(111) surface of iridium with 25% of its fcc hollows occupied by oxygen in a 2×2 superstructure, Cl atom (bonded to W; Cl-W 2.30 Å) of intact adsorbed WOCl4, at a coverage of 0.98/nm² by PBEsol ΔSCF on r2SCAN+rVV10 geometries (remark: its lab check passed, but had no case like this; partly dissociated, with a bond stretched by over 18%; at best metastable, as a reacted form is lower; a bond of the surface opens) → Cl 2p3/2 core-level binding energy relative to E_F (calibrated against one experimental peak) 197.75 eV
MgO with a hydroxylated (111) face carrying bridging OH at an areal density of 13.1 nm⁻², Cl atom (bonded to Si; accepting 2 H bonds from O; Cl-Si 2.39 Å) of intact adsorbed SiH2Cl2, at a coverage of 1.09/nm² by PBEsol ΔSCF on r2SCAN+rVV10 geometries (remark: its lab check passed, but had no case like this; at best metastable, as a reacted form is lower; a bond of the surface opens) → Cl 2p3/2 BE (vs. E_vac of the adsorbate-free surface, one-point calibration to experiment) 201.15 eV
bare Cu(111), Cl atom (bonded to Al; Cl-Al 2.18 Å) of intact adsorbed Al2Cl6, coverage 1.14 per nm² by r2SCAN ΔSCF on r2SCAN+rVV10 geometries (remark: its lab check passed, but had no case like this; partly dissociated, with a bond stretched by over 18%; at best metastable, as a reacted form is lower) → Cl 2p3/2 core-level binding energy relative to E_F (calibrated against one experimental peak) 198.43 eV
surface-hydroxylated m-HfO2(001) (7.6 OH_br/nm²), Cl atom (bonded to Si, and to Hf of the surface; accepting an H bond from O; one of 2 alike) of intact adsorbed SiCl4, at a coverage of 0.95/nm² by HSE06 ΔSCF on r2SCAN+rVV10 geometries (remark: its lab check passed, but had no case like this) → Cl 2p3/2 BE (vs. E_vac of the adsorbate-free surface, one-point calibration to experiment) 203.94 eV
hydroxylated (001) face of anatase-phase TiO2 bearing 4.7 terminal OH groups per square nanometer, Cl atom (bonded to 2 F, and to O of the surface) of intact adsorbed ClF3, at a coverage of 0.78/nm² by r2SCAN ΔSCF on r2SCAN+rVV10 geometries (remark: its lab check passed, but had no case like this; the real surface's full reconstruction is left out; partly dissociated, with a bond stretched by over 18%; less sure, as electrons probably drifted into a level that the hole pulls down; functionals disagree widely) → Cl 2p3/2 BE (vs. E_vac of the adsorbate-free surface, one-point calibration to experiment) 208.83 eV
bare (110) face of InP, Cl atom (in Cl3Ti; bonded to Ti; one of 3 alike) of the adsorbed product of the step TiCl4 → TiCl3* + Cl*, at a coverage of 0.68/nm² by r2SCAN ΔSCF on r2SCAN+rVV10 geometries (remark: its lab check passed, but had no case like this; the product may have lower forms) → Cl 2p3/2 BE (vs. E_vac of the adsorbate-free surface, one-point calibration to experiment) 204.45 eV
bare Si(111), with adatoms and rest atoms (2×2), Cl atom (bonded to Si of the surface) of reacted SiCl4 (split into Cl3Si (on Si) and Cl (on Si)), coverage 0.65 per nm² by HSE06 ΔSCF on r2SCAN+rVV10 geometries (remark: its lab check passed, but had no case like this; the real surface's full reconstruction is left out; other products may be lower) → Cl 2p3/2 BE (vs. E_vac of the adsorbate-free surface, one-point calibration to experiment) 203.62 eV
clean Ge(100)-p(2×2) with buckled dimers, Cl atom (in Cl3Zr; bonded to Zr; one of 2 alike) of the adsorbed product of the step ZrCl4 → ZrCl3* + Cl*, at a coverage of 0.78/nm² by HSE06 ΔSCF on r2SCAN+rVV10 geometries (remark: its lab check passed, but had no case like this; the product may have lower forms) → Cl 2p3/2 BE (vs. E_vac of the adsorbate-free surface, one-point calibration to experiment) 203.05 eV
hydroxylated wurtzite ZnO(0001) (5.6 bridging OH/nm²), Cl atom (in Cl2Ga; bonded to Ga, and to Zn of the surface) of the adsorbed product of the step O-H* + GaCl3 → O-GaCl2* + HCl, at a coverage of 0.92/nm² by r2SCAN ΔSCF on r2SCAN+rVV10 geometries (remark: its lab check passed, but had no case like this; the slab has an unscreened polarization field; the slab's own field lowers the top's lines by roughly 0.2 eV against the substrate's; the product may have lower forms) → Cl 2p3/2 BE (vs. E_vac of the adsorbate-free surface, one-point calibration to experiment) 202.53 eV